With HSE06 on HSE06+D3(BJ) geometries, we obtain for an O atom (bonded to 1 Hf at 1.78 Å; 0.0 Å from the defect's centre; 1.0 Å into the amorphous HfO2 from the interface) at an O dangling bond (backed by one Hf) (charge -1; 1.0 Å into the amorphous HfO2 from the interface) in a stack of non-crystalline HfO$_{2}$ on top of a single WSe$_{2}$ monolayer (remark: one small model of the interface) an intrinsic-atomic-orbital (IAO) charge of O (ground state) of -0.74 e.